First-principles data

| formula | symmetry | case | method | remark | highest-frequency Γ mode without LO–TO splitting [cm^-1] |
|---|---|---|---|---|---|
| SrSn5 | #191 | - | PBEsol | without LO-TO splitting | 152 |
| CaRuIrSi2 | #119 | - | PBEsol | without LO-TO splitting | 409 |
| YRuCu | #74 | (001) in-plane biaxial strain of +2% | r²SCAN | without LO-TO splitting | 244 |
| In2AlGaAs2Sb2 | Pm | +3% biaxial strain in the (001) plane, other dimensions held | PET-OMAD-S (machine-learned potential) | without LO-TO splitting | 303 |
| In4AlN5 | Imm2 | - | GFN1-xTB (tight binding) | without LO-TO splitting | 480 |
| K5H4F | #166 | [0001]–[11-20] shear strain: +2.4% | HSE06 | without LO-TO splitting | 804 |
| Nb4C2SeSTe2 | #8 | (100) in-plane biaxial strain of +1.5% | rVV10 | without LO-TO splitting | 539 |
| Fe2Zn2Ge | #164 | - | PET-OMat-S (machine-learned potential) | without LO-TO splitting | 279 |
| CaGa2S2Se2 | Cccm | - | PBEsol | without LO-TO splitting | 373 |
| Ga2Te3 (digallium tritelluride) | #109 | (001) in-plane biaxial strain of -0.75% | PBEsol | without LO-TO splitting | 254 |
| Lu2PdAg | #123 | at the lattice parameters of Y2PdAg | r²SCAN | without LO-TO splitting | 114 |
| YAu5 | #191 | - | PBEsol | without LO-TO splitting | 221 |
| Al3N2P | #156 | - | BEEF-vdW | without LO-TO splitting | 703 |
| AuSH | P-1 | - | rVV10 | doubtful: it relaxed to a cell whose proportions differ from the given one's by over 8%; without LO-TO splitting | 4134 |
| La2Al2TeSe3 | #6 | - | PBEsol | without LO-TO splitting | 311 |
| Cd4HgS3Te2 | #160 | [11-20]–[1-100] shear strain: +2.25% | PBEsol | without LO-TO splitting | 284 |
| Li2MgI4 | #12 | - | PET-OMat-S (machine-learned potential) | without LO-TO splitting | 304 |
| MgSc3Pd2 | P4/mmm | - | PET-MAD-S 1.6 (machine-learned potential) | without LO-TO splitting | 265 |
| SrCdWMoO8 | #82 | - | PBEsol | without LO-TO splitting | 892 |
| HfTi2Au | P4/mmm | - | PBEsol | without LO-TO splitting | 227 |
| Si5C | #156 | (0001) in-plane biaxial strain of -1.6% | PBEsol | without LO-TO splitting | 713 |
| Mg2AuGaSe4 | #121 | pressurized to 4 GPa | r²SCAN | without LO-TO splitting | 318 |
| Hf2TiTe6 | #164 | (0001) in-plane biaxial strain of +2% | rVV10 | without LO-TO splitting | 219 |
| ZrTaSnTe6 | #156 | - | HSE06+D3(BJ) | without LO-TO splitting | 248 |